Simulation summary

With r²SCAN+D3(BJ), we obtain for Ag5CuSn2 (space group Pmm2) a mean density of states in a window of roughly ±0.2 eV centred on EF of 0.260 states/eV per atom.

With WC, we obtain for Ti₂Zn (space group I4/mmm) (in the Hf₂Zn lattice) a mean density of states in a window of roughly ±0.2 eV centred on EF of 1.057 states/eV per atom and an average vF of 2.488 10⁵ m/s.

Calculations on SSn (space group P6₃mc) with r²SCAN+rVV10 (remark: doubtful: it relaxed to a cell whose proportions differ from the given one's by over 8%) yield a mean density of states in a window of roughly ±0.2 eV centred on EF of 0.042 states/eV per atom.

Calculations on IrPtS2Te2 (space group Cm) (-0.75% biaxial strain in the (001) plane) with PBE+D3(BJ) yield a mean density of states in a window of roughly ±0.2 eV centred on EF of 0.280 states/eV per atom, a strain energy of 0.893 meV atom⁻¹ and a mean in-plane stress (negative in compression) of -0.958 GPa.

With LAK, we obtain for ordered Si₀.₅Sn₀.₅ (space group R3m) a mean density of states in a window of roughly ±0.2 eV centred on EF of 0.063 states/eV per atom.

Calculations on AlCu (space group P4/mmm) (in the TiAl lattice) with DFT-PBEsol yield a mean density of states in a window of roughly ±0.2 eV centred on EF of 0.424 states/eV per atom.

With DFT-PBE, we obtain for FeS (space group Pnma) a mean density of states in a window of roughly ±0.2 eV centred on EF of 0.709 states/eV per atom and an energy per atom referenced to the P63/mmc structure of -38.04 meV atom⁻¹.

With DFT (r2SCAN), we obtain for CsCl-type AuLi ((111) in-plane biaxial strain of +3%) a mean density of states in a window of roughly ±0.2 eV centred on EF of 0.214 states/eV per atom, an average vF of 11.60 10⁵ m/s and a mean in-plane stress (negative in compression) of 3.461 GPa.

Calculations on ThCr2Si2-type As₂LaPd₂ ((001) in-plane biaxial strain of +4.5%) with DFT-PBE yield a mean density of states in a window of roughly ±0.2 eV centred on EF of 0.346 states/eV per atom.

With MS2, we obtain for ordered Ga₀.₅In₀.₅ (space group R3̄m) a mean density of states in a window of roughly ±0.2 eV centred on EF of 0.354 states/eV per atom and an average vF of 14.36 10⁵ m/s.

Calculations on FeSe (space group P6₃/mmc) (+0.75% axial strain in the [11̄00] direction) with DFT (LDA) yield a mean density of states in a window of roughly ±0.2 eV centred on EF of 1.103 states/eV per atom, an average vF of 2.665 10⁵ m/s, a spin polarization P close to the Fermi level of -28.46 % and a maximum spin magnetic moment on a single atom of 1.579 Bohr magnetons.

Calculations on Pt₃S₄Se₂ (space group P3̄m1) with PBE+D3(BJ) (remark: doubtful) yield a mean density of states in a window of roughly ±0.2 eV centred on EF of 0.151 states/eV per atom.